Relaxed structures from a DFT study of K on Al's site in InAlP2 (P-4m2)

They can include metastable forms and reference structures, such as a clean host or a free molecule. Learned potentials proposed many of the starting structures, and made any amorphous part.

A periodic cell (Al11In12KP24, charge -2), relaxed in r2SCAN with forces of up to 0.10 eV/Å left:
48
Lattice="-4.0164 -8.0328 -5.6938 4.0164 -8.0328 5.6938 -8.0328 4.0164 5.6938" pbc="T T T"
Al -6.101 -5.997 -2.963
K -1.972 -6.697 -2.626
P -2.038 -12.209 -1.656
P -6.015 -7.983 -1.59
P -5.999 -4.021 -1.632
P -1.967 -3.955 -1.511
P -2.014 -9.028 -0.864
In -7.966 -3.936 -0.054
In -3.973 -3.921 -0.066
In -3.985 -11.994 -0.028
In -0.084 -12.004 -0.033
In -8.024 -7.989 -0.026
In -0.01 -3.924 -0.015
In -4.083 -8.035 0.065
P -0.223 -14 1.412
P -7.771 -1.93 1.38
P -8.034 -5.971 1.526
P -4.026 -5.952 1.509
P 0.001 -5.995 1.475
P -3.931 -1.95 1.545
P -4.126 -10.053 1.627
P 0.071 -10.08 1.612
P 0.063 -1.938 1.562
Al -2.014 -10.024 2.793
Al -6.026 -5.998 2.822
Al -1.993 -5.981 2.77
Al -1.943 -1.966 2.823
Al -5.946 -1.944 2.768
Al -6.092 -10.056 2.908
Al 2.029 -10.103 2.904
Al -10.021 -6.174 2.854
P -1.996 -7.975 4.043
P 1.974 -8.072 4.077
P -6.059 -7.996 4.131
P -6.017 -3.968 4.091
P -1.988 -3.985 4.094
P -6.021 0.041 4.127
P -6.067 -12.048 4.192
In -3.986 -7.989 5.629
In -0.015 -7.999 5.652
In 3.925 -7.968 5.682
In -7.959 -4.062 5.74
In -4 -3.999 5.652
P -4.043 -5.997 7.215
P -0.11 -5.989 7.208
P -4.027 -1.993 7.208
Al -2.064 -5.985 8.531
Al -6.05 -2.109 8.473

A periodic cell (Al11In12KP24, atomic moments summing to 1 μB), relaxed in r2SCAN:
48
Lattice="-4.0164 -8.0328 -5.6938 4.0164 -8.0328 5.6938 -8.0328 4.0164 5.6938" pbc="T T T"
Al -6.066 -6.023 -2.965
K -1.973 -6.018 -2.108
P -2.006 -12.131 -1.59
P -6.033 -8.018 -1.61
P -6.056 -4.038 -1.62
P -1.992 -8.723 -1.121
P -2.016 -3.315 -1.12
In -0.021 -15.991 -0.006
In -8.04 -3.968 -0.033
In -4.177 -3.934 0.047
In -4.149 -8.102 0.057
P -0.085 -14.055 1.522
P -8.007 -6.02 1.492
P -4.005 -6.017 1.489
P -0.006 -6.024 1.473
P -7.931 -2.004 1.472
P -4.059 -10.111 1.571
P 0.024 -10.126 1.564
P -3.989 -1.933 1.568
P 0.058 -1.923 1.588
Al -6.067 -10.065 2.844
Al -2.011 -10.047 2.818
Al -9.983 -6.177 2.777
Al -6.02 -6.044 2.807
Al -1.997 -6.028 2.79
Al -6.022 -1.98 2.767
Al -1.97 -2.005 2.823
P -6.059 -12.056 4.13
P -6.025 -8.04 4.101
P -2.012 -8.025 4.066
P 2.002 -7.962 4.102
P -6.005 -4.012 4.07
P -1.996 -4.024 4.076
P -6.039 0.016 4.096
In -0.02 -8.008 5.638
In -3.999 -4.019 5.629
In -0.002 -4.044 5.65
In -4.018 0.008 5.633
In -8.03 -8.112 5.669
In -4.002 -8.078 5.655
In -7.882 -4.102 5.748
In -7.912 0.099 5.768
P -4.029 -6.024 7.176
P -0.076 -6.027 7.209
P -4.019 -2.008 7.179
Al -2.057 -6 8.51
Al -6.005 -5.88 8.459
Al -6.02 -2.013 8.467

A periodic cell (Al11In12KP24, charge +2, atomic moments summing to 1 μB), relaxed in r2SCAN with forces of up to 0.16 eV/Å left:
48
Lattice="-4.0164 -8.0328 -5.6938 4.0164 -8.0328 5.6938 -8.0328 4.0164 5.6938" pbc="T T T"
K -3.356 -5.258 -2.744
Al -6.619 -6.018 -2.648
P -2.062 -12.077 -1.649
P -6.021 -8 -1.611
P -5.989 -4.012 -1.622
P -1.868 -8.124 -1.522
P -1.997 -3.365 -1.057
In -4.025 -7.965 -0.051
In -8.029 -4.152 -0.12
In 0.021 -15.578 0.089
In -4.134 -3.9 0.212
In 0.112 -3.889 0.173
P -4.011 -10.007 1.447
P -0.007 -10.257 1.507
P -7.992 -6.112 1.5
P -0.036 -6.055 1.506
P -4.021 -6.023 1.542
P -7.933 -2.143 1.562
P -4.088 -1.87 1.642
P 0.021 -1.731 1.571
P -9.655 -3.346 2.135
Al -6.009 -10.069 2.764
Al -2.028 -10.027 2.758
Al 1.958 -9.879 2.846
Al -10.002 -6.058 2.8
Al -6.034 -6.083 2.838
Al -2.014 -6.045 2.836
Al -2.004 -1.986 2.799
Al -6.02 -2.026 2.99
P -6.075 -12.025 4.109
P -6.06 -8.107 4.095
P -2.067 -8.07 4.119
P -5.984 -4.087 4.138
P -2.021 -4.009 4.064
P 1.994 -7.923 4.17
P -6.06 0.015 4.181
In -8.118 -8.408 5.567
In -0.049 -8.008 5.646
In -0.024 -3.961 5.596
In -4.102 -8.089 5.667
In -7.904 -4.121 5.744
In -3.975 -4.094 5.671
In -4.016 -0.095 5.685
P -4.11 -6.094 7.234
P -0.235 -5.962 7.159
P -4.025 -2.087 7.206
Al -6.067 -2.012 8.473
Al -2.169 -6.02 8.568

A periodic cell (Al11In12KP24, charge +4), relaxed in r2SCAN with forces of up to 0.13 eV/Å left:
48
Lattice="-4.0164 -8.0328 -5.6938 4.0164 -8.0328 5.6938 -8.0328 4.0164 5.6938" pbc="T T T"
In -3.81 -7.602 -5.375
Al -6.459 -6.07 -2.713
Al -2.119 -10.401 -2.65
K -2.592 -5.273 -2.542
P -5.762 -4.05 -1.773
P -1.909 -8.306 -1.553
P -2.079 -12.413 -1.466
P -6.138 -7.993 -1.471
P -2.041 -2.655 -1.08
In -7.907 -4.005 -0.499
In -4.057 -7.918 -0.055
In -4.109 -3.716 0.197
In -0.032 -3.744 0.205
P -0.059 -10.275 1.358
P -4.008 -9.969 1.441
P -7.891 -2.249 1.432
P -0.113 -6.061 1.46
P -4.031 -5.916 1.474
P -8.201 -5.798 1.655
P -4.135 -1.807 1.747
P -0.007 -1.772 1.769
P -9.364 -3.844 2
Al -6.026 -10.009 2.732
Al -1.993 -10.021 2.702
Al 1.902 -6.181 2.716
Al -6.044 -5.957 2.838
Al -2.066 -6.048 2.833
Al -2.078 -1.972 2.913
Al -6.088 -2.006 2.977
P -6.11 -8.045 4.032
P -6.132 -11.992 4.058
P -2.047 -8.09 4.089
P -2.006 -4.023 4.073
P -5.998 -4.016 4.155
P -6.253 0.051 4.172
P 2.05 -8.419 4.493
In -4.124 -8.098 5.57
In -3.966 -4.001 5.614
In -8.035 -8.521 5.658
In -0.142 -7.983 5.741
In -7.963 -4.114 5.664
In -0.085 -3.978 5.683
In -4.24 -0.001 5.669
P -4.049 -6.059 7.087
P -0.21 -5.956 7.237
P -4.08 -2.025 7.218
Al -6.087 -5.889 8.159
Al -2.198 -6.006 8.551

A periodic cell (Al11In12KP24, charge -1, atomic moments summing to 0.5 μB), relaxed in r2SCAN with forces of up to 0.12 eV/Å left:
48
Lattice="-4.0164 -8.0328 -5.6938 4.0164 -8.0328 5.6938 -8.0328 4.0164 5.6938" pbc="T T T"
Al -6.098 -5.993 -2.942
K -2.01 -6.651 -2.603
P -2.044 -12.169 -1.598
P -6.005 -7.995 -1.586
P -6.019 -4.026 -1.597
P -1.974 -3.918 -1.537
P -1.998 -8.915 -0.954
In -3.974 -3.935 -0.069
In -0.03 -12.043 -0.042
In -8.026 -7.978 -0.031
In -7.989 -3.923 -0.035
In -4.139 -8.073 0.122
P -0.225 -14.009 1.415
P -7.804 -1.927 1.411
P -8.025 -5.97 1.533
P -4.008 -5.969 1.508
P -0.004 -5.971 1.479
P -3.929 -1.969 1.536
P 0.043 -1.935 1.548
P -4.079 -10.108 1.614
P 0.026 -10.086 1.583
Al -2.011 -10.043 2.835
Al -10.029 -6.216 2.793
Al -6.016 -6.005 2.821
Al -1.991 -6.004 2.789
Al -1.951 -1.981 2.827
Al -5.946 -1.947 2.76
Al -6.08 -10.051 2.883
Al 2.02 -10.059 2.868
P -6.031 -8.004 4.116
P -1.999 -7.996 4.064
P 1.973 -8.041 4.073
P -6.01 -3.975 4.085
P -2 -4.001 4.094
P -6.006 0.036 4.117
P -6.056 -12.038 4.168
In -3.983 -7.987 5.649
In -8.039 0.102 5.648
In -0.012 -8.017 5.653
In 3.937 -7.96 5.659
In -4.003 -3.982 5.654
In -0.018 -4.039 5.681
In -7.893 -4.045 5.777
P -4.044 -5.975 7.209
P -0.1 -6.029 7.228
P -4.025 -1.975 7.208
Al -2.068 -5.988 8.533
Al -6.042 -2.068 8.478

A periodic cell (Al11In12KP24, charge +1, atomic moments summing to 0.5 μB), relaxed in r2SCAN with forces of up to 0.19 eV/Å left:
48
Lattice="-4.0164 -8.0328 -5.6938 4.0164 -8.0328 5.6938 -8.0328 4.0164 5.6938" pbc="T T T"
K -3.831 -5.743 -2.74
Al -6.848 -5.958 -2.47
P -2.035 -12.074 -1.647
P -6.045 -7.958 -1.567
P -6.018 -3.967 -1.566
P -1.849 -8.131 -1.514
P -1.942 -3.916 -1.475
In -4.014 -11.973 -0.1
In -4.008 -7.926 -0.003
In -8.024 -4.083 -0.043
In -3.907 -3.881 0.069
In -0.013 -3.831 0.07
P -0.014 -10.254 1.522
P -4.007 -9.99 1.451
P -7.986 -6.077 1.534
P -4.004 -5.955 1.547
P -0.028 -5.997 1.499
P 0.017 -1.704 1.528
P -7.883 -2.079 1.595
P -4.034 -1.901 1.596
P -9.594 -3.25 2.193
Al -5.994 -10.043 2.779
Al -2.03 -10.017 2.771
Al -10.023 -6.048 2.79
Al -6.006 -6.036 2.847
Al -1.996 -6.013 2.836
Al 1.947 -6.043 2.794
Al -1.987 -1.932 2.796
Al 1.951 -10.033 2.928
Al -5.951 -2.002 2.986
P -6.028 -12.018 4.099
P -6.032 -8.07 4.097
P -2.046 -8.043 4.125
P 1.989 -7.979 4.131
P -2.006 -3.964 4.072
P -5.979 -4.052 4.164
P -6.028 0.04 4.192
In -8.076 -8.409 5.591
In -0.014 -8.013 5.648
In -8.017 -11.551 5.681
In -4.08 -8.041 5.685
In -3.96 -4.062 5.686
In -4.029 -0.072 5.744
In -7.904 -4.102 5.79
P -0.245 -5.955 7.144
P -4.121 -6.053 7.244
P -4.021 -2.069 7.241
Al -2.171 -6.017 8.551

A periodic cell (Al11In12KP24, charge +3, atomic moments summing to 0.5 μB), relaxed in r2SCAN with forces of up to 0.14 eV/Å left:
48
Lattice="-4.0164 -8.0328 -5.6938 4.0164 -8.0328 5.6938 -8.0328 4.0164 5.6938" pbc="T T T"
Al -6.515 -6.034 -2.666
K -3.001 -5.097 -2.559
P -2.058 -12.198 -1.59
P -1.912 -8.149 -1.558
P -5.924 -4.015 -1.645
P -6.073 -8.012 -1.549
P -2.051 -2.725 -1.045
In -7.99 -4.19 -0.154
In -4.049 -7.946 -0.053
In 0.129 -15.618 0.248
In -4.149 -3.739 0.232
In 0.02 -3.73 0.154
P -0.082 -10.27 1.371
P -4.014 -9.993 1.444
P -0.084 -6.035 1.425
P -8.003 -6.131 1.508
P -3.991 -5.95 1.477
P -7.956 -2.17 1.535
P 0.041 -1.749 1.713
P -4.146 -1.824 1.771
P -9.67 -3.401 2.093
Al -2.022 -10.039 2.74
Al -6 -10.088 2.777
Al -6.015 -6.084 2.794
Al -2.024 -6.043 2.819
Al -9.972 -6.149 2.857
Al -2.026 -1.978 2.861
Al -6.1 -2.028 3.024
P -6.079 -12.039 4.125
P -6.066 -8.113 4.069
P -2.041 -8.076 4.084
P -5.999 -4.104 4.115
P -2.003 -4.023 4.055
P -6.144 0.018 4.203
P 2.019 -8.516 4.492
In -8.082 -8.498 5.593
In -4.089 -8.136 5.605
In -3.974 -4.113 5.6
In -0.048 -3.963 5.624
In -0.143 -8.008 5.75
In -7.945 -4.112 5.658
In -4.093 -0.104 5.695
P -4.046 -6.115 7.138
P -0.203 -5.943 7.201
P -4.021 -2.149 7.198
Al -6.1 -5.882 8.194
Al -6.083 -1.911 8.277
Al -2.164 -6.027 8.58

A periodic cell (Al11In12KP24, atomic moments summing to 1 μB), relaxed in r2SCAN:
48
Lattice="-4.0164 -8.0328 -5.6938 4.0164 -8.0328 5.6938 -8.0328 4.0164 5.6938" pbc="T T T"
Al -2.019 -10.154 -2.849
Al -6.191 -6.054 -2.841
P -2.078 -12.117 -1.579
P -5.977 -4.062 -1.584
P -6.038 -8.03 -1.515
P -1.995 -4.023 -1.548
P -2.02 -8.537 -1.172
In -7.957 -4.078 -0.054
In -0.07 -11.981 -0.049
In -8.041 -8.029 0.049
In -3.95 -4 -0.014
In -0.05 -3.985 -0.011
In -4.098 -8.041 0.113
In 0.067 -8.037 0.094
P -0.578 -14.068 1.203
P -7.46 -1.986 1.236
P -0.01 -5.991 1.548
P -4.072 -10.086 1.62
P -0.021 -10.081 1.589
P -8.024 -6.009 1.594
P -4.021 -5.994 1.58
P -3.901 -2.005 1.569
P 0.023 -1.984 1.565
K -10.054 -2.48 2.439
Al 1.977 -6.069 2.84
Al -1.997 -6.008 2.845
Al -6.06 -10.058 2.911
Al -2.038 -10.063 2.857
Al 1.954 -10.113 2.903
Al -6.012 -6.009 2.883
Al -5.85 -1.991 2.906
Al -1.946 -2.002 2.885
P 1.91 -8.073 4.077
P -1.992 -8.021 4.095
P -6.047 -12.057 4.204
P -6.042 -8.028 4.174
P -6.011 -4.004 4.177
P -2.012 -4.015 4.163
P -6.022 0.005 4.189
In 3.894 -8.11 5.607
In -0.029 -8.042 5.714
In -3.986 -7.94 5.663
In -4.004 -4.01 5.735
In -0.023 -4.037 5.73
P -4.081 -6.013 7.286
P -0.152 -6.041 7.267
P -4.028 -2.007 7.289
Al -2.095 -6.035 8.585

A periodic cell (Al11In12KP24, charge -1, atomic moments summing to 0.5 μB), relaxed in r2SCAN with forces of up to 0.10 eV/Å left:
48
Lattice="-4.0164 -8.0328 -5.6938 4.0164 -8.0328 5.6938 -8.0328 4.0164 5.6938" pbc="T T T"
Al -6.079 -6.008 -2.986
K -2.018 -6.274 -2.212
P -2.025 -12.135 -1.628
P -6.025 -8.008 -1.628
P -6.048 -4.032 -1.631
P -2.004 -3.582 -1.363
P -2.008 -8.85 -1.066
In -8.032 -3.951 -0.059
In -4.074 -3.914 -0.037
In -4.137 -8.105 0.053
P -0.023 -6.002 1.426
P -7.925 -1.983 1.441
P -0.128 -14.046 1.459
P -8.019 -6.006 1.474
P -4.021 -5.995 1.46
P -3.994 -1.946 1.544
P 0.039 -1.932 1.546
P -4.089 -10.109 1.576
P 0.024 -10.104 1.556
Al -6.021 -1.961 2.743
Al -6.092 -10.067 2.839
Al -2.019 -10.045 2.799
Al -10.011 -6.156 2.752
Al -6.028 -6.031 2.785
Al -2.007 -6.023 2.751
Al -1.975 -1.993 2.792
P -2.024 -8.011 4.046
P -2.002 -4.017 4.047
P -6.08 -12.053 4.126
P -6.041 -8.03 4.084
P 1.977 -7.958 4.054
P -6.024 -3.999 4.051
P -6.044 0.028 4.085
In -8.06 -8.076 5.646
In -4.013 -8.046 5.643
In -0.02 -8.021 5.615
In -4.006 -4.005 5.603
In -0.009 -4.031 5.632
In -4.023 0.025 5.609
In 3.944 -7.971 5.653
In -7.919 -4.097 5.724
In -8.005 0.112 5.68
P -4.043 -5.992 7.165
P -0.091 -6.026 7.185
P -4.036 -1.996 7.155
Al -6.054 -2.016 8.43
Al -2.068 -5.995 8.493
Al -6.016 -5.931 8.491

A periodic cell (Al11In12KP24, charge -1, atomic moments summing to 0.5 μB), relaxed in r2SCAN:
48
Lattice="-4.0164 -8.0328 -5.6938 4.0164 -8.0328 5.6938 -8.0328 4.0164 5.6938" pbc="T T T"
Al -6.082 -6.088 -2.939
Al -1.949 -9.994 -2.759
P -2.033 -12.031 -1.574
P -6.02 -4.095 -1.643
P -1.988 -8.077 -1.503
P -6.022 -8.036 -1.536
P -2.057 -3.226 -0.967
In -8.012 -4.099 -0.064
In -0.034 -16.033 0.014
In -0.061 -12.116 0.003
In -3.969 -8.083 -0.018
In -0.028 -8.099 -0.005
In -4.205 -3.989 0.112
In 0.099 -3.931 0.155
P -7.605 -2.085 1.27
P -0.164 -14.083 1.491
P -4.021 -6.056 1.548
P 0.007 -6.038 1.519
P -4.047 -10.065 1.58
P 0.001 -10.09 1.564
P -8.022 -6.055 1.553
P -3.929 -1.961 1.63
P 0.09 -1.919 1.642
Al -2.015 -10.069 2.837
Al 1.961 -9.851 2.848
Al -1.988 -6.002 2.806
Al 1.998 -5.962 2.831
Al -5.946 -2.033 2.839
Al -6.045 -10.072 2.869
Al -6.022 -6.06 2.855
Al -1.928 -2.005 2.887
K -9.783 -1.376 2.974
P -1.976 -8.01 4.056
P 1.976 -7.91 4.139
P -6.024 -4.044 4.142
P -6.066 -12.084 4.152
P -6.046 -8.066 4.157
P -1.997 -4.034 4.151
P -6.064 -0.02 4.151
In -3.961 -8.085 5.619
In -0.034 -8.037 5.699
In -4.027 -4.062 5.693
In 0.007 -4.037 5.712
In -4.014 -0.026 5.694
P -4.082 -6.089 7.245
P -4.024 -2.04 7.238
P -0.113 -6.044 7.253
Al -2.088 -6.043 8.552

A periodic cell (Al11In12KP24, charge -2), relaxed in r2SCAN with forces of up to 0.12 eV/Å left:
48
Lattice="-4.0164 -8.0328 -5.6938 4.0164 -8.0328 5.6938 -8.0328 4.0164 5.6938" pbc="T T T"
K -2.523 -6.02 -3.312
Al -6.173 -6.033 -2.851
P -2.043 -12.019 -1.689
P -5.944 -4.049 -1.569
P -5.957 -8.011 -1.515
P -1.936 -8.187 -1.434
P -1.955 -3.851 -1.434
In -3.929 -12.084 0.023
In -3.914 -8.07 0.039
In -7.963 -8.003 0.042
In -7.893 -3.967 0.046
In 0.02 -3.96 0.032
In -3.933 -3.949 0.036
P -1.012 -14.042 0.874
P 0.012 -10.099 1.541
P 0.036 -6.014 1.517
P -7.753 -1.991 1.526
P -4.007 -10.075 1.606
P -7.955 -5.997 1.587
P -3.967 -6.011 1.555
P -3.894 -1.956 1.614
P 0.076 -1.933 1.565
Al -1.95 -6.006 2.828
Al -5.991 -10.058 2.91
Al -1.973 -10.062 2.853
Al 1.968 -10.069 2.868
Al -9.993 -5.982 2.865
Al -5.946 -6.016 2.885
Al -5.893 -1.973 2.865
Al -1.903 -1.978 2.876
P 1.954 -8.049 4.013
P -1.933 -8.012 4.097
P -5.982 -12.038 4.233
P -5.945 -8.037 4.186
P -5.948 -4 4.17
P -1.94 -4.008 4.151
P -5.98 0.017 4.212
In 3.932 -8.082 5.592
In -8.086 -7.973 5.564
In -3.877 -8.06 5.727
In 0.063 -7.997 5.716
In -7.985 -4.049 5.705
In -3.944 -4.027 5.723
P -4.058 -6.033 7.266
P -0.19 -6.017 7.309
P -3.958 -2.006 7.267
Al -6.01 -2.005 8.509
Al -2.115 -6.013 8.619

A periodic cell (Al11In12KP24, charge -2), relaxed in r2SCAN:
48
Lattice="-4.0164 -8.0328 -5.6938 4.0164 -8.0328 5.6938 -8.0328 4.0164 5.6938" pbc="T T T"
Al -6.114 -6.053 -2.972
K -2.089 -5.368 -2.586
P -2.035 -11.995 -1.631
P -6.018 -8.018 -1.581
P -6.019 -4.07 -1.633
P -1.969 -8.1 -1.49
P -2.041 -3 -0.888
In -0.062 -12.113 -0.058
In -3.972 -8.084 -0.043
In -0.01 -8.108 -0.004
In -8.009 -4.012 -0.046
In -4.119 -3.948 0.071
In 0.028 -3.929 0.077
P -0.267 -14.112 1.366
P -7.846 -2.036 1.421
P 0.009 -10.116 1.538
P -8.013 -6.015 1.525
P -4.015 -6.043 1.513
P -0.001 -6.024 1.477
P -4.049 -10.071 1.552
P -4.031 -1.947 1.645
P 0.094 -1.929 1.62
Al -6.046 -10.058 2.847
Al -2.008 -10.07 2.81
Al 1.974 -9.884 2.83
Al -6.013 -6.033 2.824
Al -1.99 -6.017 2.782
Al -6.032 -1.976 2.835
Al -1.962 -1.989 2.818
Al -9.988 -5.946 2.897
P 1.96 -7.86 4.009
P -6.064 -12.064 4.136
P -6.024 -8.041 4.126
P -1.979 -8.026 4.05
P -6.031 -4.019 4.12
P -1.997 -4.021 4.098
P -6.073 0.027 4.145
In -3.958 -8.087 5.644
In 0.022 -8.07 5.65
In 3.909 -8.074 5.627
In -4.009 0.024 5.648
In -4.016 -4.027 5.653
In 0.01 -4.033 5.663
P -4.074 -6.045 7.199
P -0.128 -6.042 7.204
P -4.01 -1.994 7.19
Al -2.09 -6.016 8.517
Al -6.038 -1.891 8.459

A periodic cell (Al11In12KP24, atomic moments summing to 1 μB), relaxed in r2SCAN:
48
Lattice="-4.0164 -8.0328 -5.6938 4.0164 -8.0328 5.6938 -8.0328 4.0164 5.6938" pbc="T T T"
K -2.476 -6.561 -2.927
Al -6.218 -5.993 -2.846
P -2.032 -12.133 -1.598
P -5.963 -7.998 -1.566
P -5.974 -4.02 -1.573
P -1.973 -3.969 -1.545
P -1.948 -8.717 -1.08
In -7.993 -7.999 -0.003
In -7.929 -3.94 0.028
In -3.931 -3.943 -0.027
In -4.073 -8.056 0.135
P -0.701 -14.011 1.051
P -3.979 -5.97 1.539
P 0.016 -5.967 1.517
P -7.875 -1.982 1.539
P -4.041 -10.094 1.615
P 0.024 -10.056 1.572
P -7.972 -5.999 1.554
P -3.934 -1.97 1.56
P 0.056 -1.947 1.55
Al -1.996 -10.04 2.846
Al -9.989 -6.175 2.784
Al -1.972 -6.009 2.827
Al -5.946 -1.967 2.808
Al -1.947 -1.979 2.835
Al -6.042 -10.052 2.889
Al 2.016 -10.09 2.864
Al -5.972 -6.009 2.856
P 1.946 -8.055 4.053
P -5.955 -8.023 4.145
P -1.992 -8.013 4.096
P -5.958 -3.987 4.12
P -1.978 -3.993 4.109
P -5.984 -12.039 4.185
P -5.978 0.023 4.15
In -8.009 -7.894 5.58
In -8.031 0.061 5.645
In -3.936 -8.048 5.731
In -0.008 -8.036 5.674
In -3.963 -4.005 5.688
In -0.003 -4.015 5.686
In -7.867 -3.99 5.758
P -4.035 -5.998 7.239
P -0.136 -6.022 7.219
P -3.988 -1.991 7.234
Al -6.012 -2.05 8.485
Al -2.073 -6.007 8.566
In -4.073 -4.09 11.241

A periodic cell (Al23In24KP48, charge -2), relaxed in r2SCAN:
96
Lattice="0 8.0328 11.3876 8.0328 -12.0491 0 8.0328 12.0491 0" pbc="T T T"
In 8.002 -8.027 0.007
In 4.008 -4.024 0.004
In 8.019 -4.023 0
In 12.056 -4.019 -0.001
In 4.036 0.008 0.029
In 16.041 0.01 0.039
In 8.037 8.019 0.003
P 7.838 -10.02 1.447
P 4.23 2.038 1.421
P 8.094 1.998 1.528
P 11.989 1.998 1.528
P 8.027 5.981 1.524
P 12.049 5.988 1.525
P 8.031 -6.01 1.559
P 3.99 -2.028 1.575
P 8.024 -2.011 1.551
P 12.053 -2.009 1.552
P 4.014 6.043 1.556
P 8.048 10.014 1.573
Al 6.015 -6.034 2.842
Al 10.036 -1.983 2.844
Al 6.077 2.018 2.771
Al 10.04 1.954 2.843
Al 14.003 2.014 2.773
Al 10.036 5.86 2.815
Al 6.025 6.013 2.842
Al 10.038 -5.939 2.881
Al 6.009 -2.016 2.855
Al 10.032 9.823 2.903
Al 6.03 10.029 2.857
K 2.03 1.46 3.229
P 6.021 0.01 4.125
P 14.052 0.005 4.127
P 6.024 4.008 4.128
P 14.055 4.006 4.125
P 10.037 7.792 4.124
P 6.013 -4.023 4.152
P 10.039 -3.942 4.156
P 10.038 -0.018 4.165
P 10.039 3.917 4.152
P 2.013 4.211 4.153
P 6.029 8.022 4.154
P 10.034 11.071 4.809
In 8.076 -7.959 5.639
In 3.974 4.09 5.648
In 8.029 -4.02 5.707
In 8.014 -0.015 5.701
In 12.06 -0.016 5.703
In 8.018 4.002 5.679
In 12.062 4.002 5.679
In 4.016 8.03 5.707
In 8.057 8.035 5.702
In 12.018 8.036 5.7
In 4.088 -0.076 5.784
In 7.952 11.978 5.783
P 4.001 2.04 7.186
P 8.025 2.001 7.239
P 12.047 2.001 7.241
P 8.035 5.997 7.235
P 12.039 5.996 7.234
P 8.041 14.096 7.184
P 8.016 -6.015 7.272
P 8.037 -2.018 7.266
P 4.026 6.037 7.276
P 4.002 10.031 7.268
P 12.126 9.97 7.348
P 7.948 9.971 7.351
Al 5.993 2.005 8.504
Al 10.034 1.99 8.545
Al 6.035 5.997 8.536
Al 10.036 5.998 8.534
Al 14.037 6.002 8.536
Al 10.037 10.019 8.53
Al 6.047 14.063 8.499
Al 10.036 14.055 8.501
Al 6.066 -2.064 8.616
Al 10.035 -2.013 8.573
Al 2.002 6.041 8.557
Al 5.972 9.985 8.615
P 6.022 0.015 9.796
P 2.007 4.007 9.823
P 6.013 3.993 9.831
P 10.037 4.002 9.841
P 14.062 4 9.832
P 10.038 8.004 9.831
P 10.04 12.048 9.802
P 6.028 12.07 9.786
P 10.037 0.005 9.857
P 2.003 8.03 9.874
P 6.014 7.958 9.853
P 14.064 7.961 9.857
In 8.019 12.023 11.345
In 12.06 12.026 11.349
In 8.026 8.023 11.38
In 12.049 8.024 11.381
In 4.047 12.068 11.38

A periodic cell (Al23In24KP48, atomic moments summing to 1 μB), relaxed in r2SCAN:
96
Lattice="0 8.0328 11.3876 8.0328 -12.0491 0 8.0328 12.0491 0" pbc="T T T"
In 8.024 -8.068 0.019
In 4.024 0.041 0.046
In 8.036 0.013 0.013
In 12.056 0.01 0.013
In 4.039 3.989 0.014
In 8.033 -12.005 0.05
P 7.944 -10.028 1.539
P 8.034 -6.019 1.544
P 8.032 -2.002 1.549
P 4.12 2.026 1.528
P 8.085 2.022 1.547
P 12.007 2.017 1.548
P 4.027 6.039 1.539
P 8.031 6.014 1.544
P 12.057 6.012 1.546
P 4.019 -2.022 1.551
P 12.062 -2 1.555
P 8.04 10.029 1.552
Al 6.03 -6.014 2.848
Al 10.048 -5.803 2.789
Al 10.043 -1.927 2.835
Al 6.057 2.015 2.775
Al 14.031 2.012 2.778
Al 10.041 5.94 2.83
Al 6.023 6.033 2.848
Al 10.046 9.816 2.808
Al 6.024 -2.015 2.851
Al 10.044 2.012 2.853
Al 6.034 10.033 2.856
K 2.024 2.004 3.62
P 6.051 0.008 4.123
P 14.043 0.007 4.128
P 6.049 4.016 4.127
P 14.041 4.016 4.123
P 6.032 -4.015 4.154
P 10.046 -3.876 4.166
P 10.05 0.032 4.159
P 10.048 3.986 4.159
P 10.046 7.883 4.17
P 6.027 8.031 4.156
P 2.015 4.734 4.564
P 10.048 11.333 4.581
In 8.034 -3.983 5.71
In 8.041 0 5.704
In 12.054 0.003 5.708
In 8.041 4.011 5.7
In 12.053 4.014 5.7
In 8.032 8.002 5.709
In 12.063 8.002 5.707
In 4.025 8.067 5.712
In 4.152 -0.075 5.779
In 4.146 4.112 5.777
In 15.949 4.108 5.767
In 7.912 11.965 5.783
P 4.007 2.019 7.211
P 8.038 2.008 7.248
P 8.046 14.067 7.204
P 8.011 -5.954 7.315
P 8.04 -1.994 7.269
P 12.055 2.012 7.251
P 8.043 6.006 7.261
P 12.048 6.006 7.262
P 4.051 6.1 7.322
P 8.003 9.967 7.319
P 12.084 9.973 7.31
P 4.014 10.056 7.273
Al 6.025 2.01 8.53
Al 6.034 14.065 8.53
Al 10.04 14.063 8.532
Al 6.056 -2.023 8.592
Al 10.041 -2 8.576
Al 10.044 1.998 8.556
Al 6.061 6.04 8.584
Al 10.044 6.02 8.557
Al 14.031 6.044 8.58
Al 2.011 6.053 8.583
Al 5.997 10.023 8.595
Al 10.044 10.03 8.566
P 6.027 0.018 9.822
P 2.016 4.015 9.83
P 6.024 4.009 9.833
P 10.046 4.011 9.843
P 14.066 4.017 9.832
P 6.036 12.071 9.818
P 10.049 12.058 9.822
P 10.046 0.008 9.861
P 2.012 8.047 9.879
P 6.025 8.02 9.873
P 10.046 8.024 9.853
P 14.066 8.025 9.871
In 4.024 4.008 11.386
In 8.033 4.02 11.386
In 12.06 4.028 11.383
In 8.031 12.049 11.372
In 12.062 12.046 11.376
In 8.037 16.06 11.384
